First-principles data

Y6As2Sb3Bi [#2], V_Y⁰ center (next to 2 As, 1 Bi and 3 Sb), supercell size: 36 atoms, reference: pure elements by SevenNet-l3i5 (machine-learned potential) → defect formation energy 3.83 eV
Ga4BAs4Sb [#160] by DFT-PBEsol (remark: without LO-TO splitting) → top optical phonon 608 cm⁻¹